Computed values

formula	symmetry	system	theory	remark	result
U₂W₃Si₄ (001)	P2₁/c	terminated by a half-occupied layer of W, with U beneath	r2SCAN	-	surface energy 2.10 J/m²
monoclinic ZrO2	P21/c	N on O's site next to Nb on Zr's site	HSE06	shallow levels aren't counted	lowest stable charge -2 e
C12H12CdI2N6	P-1	(001) surface, ending in I over Cd, from the bulk band edges	r2SCAN+rVV10	-	ionization potential 6.72 eV
chromium nitride (CrN)	Immm	(101) surface, N-terminated, with Cr beneath	r2SCAN	-	surface energy 3.38 J/m²
zinc-blende aluminum arsenide	-	Si_Al defect, in the growth that favours it most	r2SCAN with HSE06 band edges	further charges may be stable	formation energy with Fermi level in mid gap 0.33 eV
calcium metavanadate (CaV₂O₆)	C2/m	hole self-trapping	r2SCAN	-	trapping energy 0.50 eV; level above valence band 1.39 eV; distortion energy 0.89 eV
LiPrO2	P21/c	(001) surface, ending in O over LiPrO, from the bulk band edges	HSE06	4f levels left out	ionization potential 6.05 eV
ScNi₂P₂ (101)	I4/mmm	P-terminated, with Ni beneath	r2SCAN	-	surface energy 1.62 J/m²
SrCu2F8	I422	(001) surface, ending in half a plane of Cu over 4 F, from the bulk band edges	r2SCAN	-	ionization potential 9.59 eV
zinc-blende indium phosphide	F-43m	P_In-V_In complex	HSE06	P_In–v_In can rearrange into a lower defect	transition level above valence band (0/-1) 0.55 eV; transition level below conduction band (0/-1) 0.80 eV
Sc6NbO12	R-3	(14-50) surface, ending in O over Sc6NbO10	r2SCAN	-	outer atoms move out from slab middle (O) -0.17 Å
SrCaZnSbAs (100)	Cmc2₁	SrCaZnSbAs-terminated, with SrCaZnSbAs beneath	r2SCAN+rVV10	-	tensile surface stress averaged over directions 0.5 N/m